Formula	Symmetry	System	lab value	Theory	Formation energy [eV/atom]
Nb3ScO6	P6_322	-	-	r2SCAN0	-3.01
LiBiTeI2	P3m1	-	-	r2SCAN+rVV10	-0.75
AgCuPt2Sr5Sb4Cl2	R3m	-	-	r2SCAN+rVV10	-1.32
ReVO6	R3	-	-	r2SCAN+U	-1.97
V16Zn7EuO48	C2/m	-	-	r²SCAN	-2.39
CsNO3	P31	-	formation enthalpy = -506 kJ/mol, or -1.049 eV/atom (298 K)	r2SCAN+rVV10	-1.14
Na3Ga3W2O12	Ia-3d	-	-	r²SCAN	-2.21
Zn2MgAs2	P4_2/nmc	-	-	r²SCAN	-0.39
YHfRu2	P4/mmm	-	-	r²SCAN	-0.60
Ru27La8CaSi17C	Amm2	-	-	r²SCAN	-0.63
InSc2S4	Fd-3m	-	-	r²SCAN	-1.71
Zr4LaBa3Sb4	P4/nmm	-	-	r²SCAN	-0.86
ZrSrN2	R-3m	spin-restricted	-	r²SCAN	-1.56
TaZrAlSr3O9	P3m1	-	-	r²SCAN	-3.42
TcTi3AlCo8Si16O51	P1	-	-	r2SCAN+U+rVV10	-2.59
AlKP2	C222_1	-	-	HSE	-0.59
TiBiYO6	P312	-	-	r2SCAN+rVV10	-2.58
W6GeSi	P4mm	-	-	r²SCAN	-0.02
Ba2C3	Pnnm	-	-	r2SCAN+rVV10	-0.14
SrIrSi4	Pmma	-	-	GGA-PBEsol	-0.32
Al15OsCo15B	Cm	-	-	r²SCAN	-0.47
ZrUC2	P4/mmm	-	-	r²SCAN	-0.60
cubic yttrium hydride oxide	F-43m	-	-	r²SCAN	-2.50
TlCoO4H2	Pc	-	-	r2SCAN+rVV10	-1.05